Calculations on an atomically thin sheet of PtS₂ (two stacked monolayers, same orientation, sulfur above deeper-lying sulfur) with HSE06@PBE yield a computed minimum vertical band gap of 1.889 eV.

With r2SCAN meta-GGA, we obtain for a sheet of BiSbSe3 (two layers, parallel, Se over Se) a computed minimum vertical band gap of 0.857 eV.

Calculations on an atomically thin sheet of WS₂ (parallel-stacked bilayer, S on top of S) with PBE+D3(BJ) yield a computed minimum vertical band gap of 1.914 eV.

Calculations on a sheet of HfSe2 (two layers, turned 180°, Se over a hollow) with HSEsol yield a computed minimum vertical band gap of 1.610 eV.

With DFT-LDA, we obtain for a sheet of GeC (two layers, turned 180°, C over Ge) a computed minimum vertical band gap of 1.955 eV.

Calculations on an atomically thin sheet of In₂SeS (two monolayers stacked with a 180° twist, sulfur above selenium) with PBEsol+D3(BJ) yield a computed minimum vertical band gap of 1.521 eV.

With HSEsol, we obtain for an atomically thin sheet of MoTe₂ (parallel-stacked bilayer, Te on top of Te) a computed minimum vertical band gap of 1.623 eV.

With HSE06 hybrid DFT, we obtain for an atomically thin sheet of InTe (parallel-stacked bilayer, Te on top of Te) a computed minimum vertical band gap of 1.886 eV.

Calculations on an atomically thin sheet of WSeTe (2L, θ = 0°, Te-over-hollow registry) with rVV10 yield a computed minimum vertical band gap of 0.982 eV.

With HSE06 hybrid DFT, we obtain for an atomically thin sheet of Bi₂Te₂Se (two monolayers in the same orientation, tellurium above bismuth) a computed minimum vertical band gap of 1.044 eV.

With HSE06@PBE, we obtain for an atomically thin sheet of MoSe₂ (2L, θ = 180°, Se atop Se) a computed minimum vertical band gap of 2.180 eV.

Calculations on a sheet of SbGaSe2S (two layers, turned 180°, Se over Sb) with HSEsol yield a computed minimum vertical band gap of 1.381 eV.

Calculations on an atomically thin sheet of InGaSeTe with HSE06@PBE yield a computed minimum vertical band gap of 2.419 eV.

With HSE06@PBE, we obtain for an atomically thin sheet of SnS₂ (two stacked monolayers, same orientation, sulfur above deeper-lying sulfur) a computed minimum vertical band gap of 2.530 eV.

Calculations on an atomically thin sheet of WSSe (two monolayers stacked with a 180° twist, sulfur above selenium) with vdW-DF-cx yield a computed minimum vertical band gap of 1.262 eV.

With HSE03, we obtain for an atomically thin sheet of PbI₂ (bilayer, 180° twist, I above subsurface I) a computed minimum vertical band gap of 3.023 eV.

With HSEsol, we obtain for a sheet of CdF2 a computed minimum vertical band gap of 5.840 eV.

With HSEsol, we obtain for an atomically thin sheet of SnBiSbTe₄ (2L, θ = 180°, Te atop Te) a computed minimum vertical band gap of 0.957 eV.

Calculations on an atomically thin sheet of GaS (2L, θ = 0°, S-over-hollow registry) with PBE+D3(BJ) yield a computed minimum vertical band gap of 2.157 eV.

Calculations on a sheet of PbBr2 with HSE06@PBE yield a computed minimum vertical band gap of 4.029 eV.

Calculations on an atomically thin sheet of BiAsSe₂Te (two monolayers stacked with a 180° twist, tellurium above bismuth) with DFT-LDA yield a computed minimum vertical band gap of 0.523 eV.

Calculations on an atomically thin sheet of GeSb₂Te₄ with TPSS yield a computed minimum vertical band gap of 0.582 eV.

With HSE06 hybrid DFT, we obtain for a sheet of ZrS2 (two layers, turned 180°, S over S) a computed minimum vertical band gap of 2.501 eV.

With HSE06 hybrid DFT, we obtain for an atomically thin sheet of InS a computed minimum vertical band gap of 2.914 eV.

Calculations on an atomically thin sheet of CuI (parallel-stacked bilayer, I on top of I) with revPBE+D3(BJ) yield a computed minimum vertical band gap of 1.910 eV.

Calculations on an atomically thin sheet of InGaS₂ with DFT-LDA yield a computed minimum vertical band gap of 1.931 eV.

With HSE06@PBE, we obtain for an atomically thin sheet of SiSSe (2L, θ = 180°, Se atop Se) a computed minimum vertical band gap of 1.966 eV.

With HSE06 hybrid DFT, we obtain for an atomically thin sheet of Sb₂SeTe₂ a computed minimum vertical band gap of 1.244 eV.

With PBE+D3, we obtain for an atomically thin sheet of BiSbTe₃ (parallel-stacked bilayer, Te on top of Te) a computed minimum vertical band gap of 0.817 eV.

With rev-vdW-DF2, we obtain for an atomically thin sheet of LuTlPI (two monolayers in the same orientation, thallium above lutetium) a computed minimum vertical band gap of 1.926 eV.

Calculations on an atomically thin sheet of CdCl₂ (two monolayers stacked with a 180° twist, chlorine above cadmium) with r²SCAN+D3(BJ) yield a computed minimum vertical band gap of 4.453 eV.

Calculations on an atomically thin sheet of PtO₂ (2L, θ = 180°, O atop O) with HSE06@PBE yield a computed minimum vertical band gap of 3.528 eV.